r2SCAN+rVV10 predicts that frolovite (calcium tetrahydroxyborate) has a H 1s orbital occupancy per atom of 0.4, a DOS-weighted average of E − E_VBM over occupied H 1s states of -6.03 eV, a B 2p orbital occupancy per atom of 1.1, a DOS-weighted average of E − E_VBM over occupied B 2p states of -5.32 eV, an O 2p orbital occupancy per atom of 5.0 and a DOS-weighted average of E − E_VBM over occupied O 2p states of -2.99 eV.

r2SCAN+U gives NaIn2UI6 (space group R3) an effective mass of electrons in the (001) plane of 3.1 m_e and an effective mass of electrons along the crystallographic c axis of 1.7 m_e.

r2SCAN+rVV10 predicts that C₂₀H₃₂CdN₄O₆S₂ (space group P1̄) has a bulk modulus B of 16 GPa.

r2SCAN+U predicts that KCu₂F₅ (space group Imma) has a convex hull distance ΔE_hull of 48 meV atom⁻¹ and a crystallographic density D_x of 3.83 g cm⁻³.

r²SCAN gives LaHfIn₆ (space group P4/mmm) an average partial charge on lanthanum by Bader partitioning of 1.22 e, an average partial charge on hafnium by Bader partitioning of 1.08 e and an average partial charge on indium by Bader partitioning of -0.38 e.

r2SCAN+U+rVV10 gives Cs4KMn3Br12 (space group Im-3m) a density of states at the Fermi level of 0.32 per eV per atom.

r2SCAN shifted to the HSE06 gap gives Ag₄GeO₄ (silver orthogermanate) (space group P1̄) a n(589 nm) at 43° from the a axis of 2.48, a n (λ = 589 nm, E at 23° to b) of 2.49 and a principal refractive index at 589 nm (axis inclined 40° to c) of 2.57.

r2SCAN+rVV10 predicts that BaGe₂As₂ (space group P4₂mc) has an effective mass of electrons in the (001) plane of 0.27 m_e and an effective mass of electrons along the crystallographic c axis of 0.51 m_e.